Au3Cu in Pm-3m was studied in vdW-DF3-opt1, where its density of states within about 0.4 eV of the Fermi energy equals 0.292 states/eV per atom.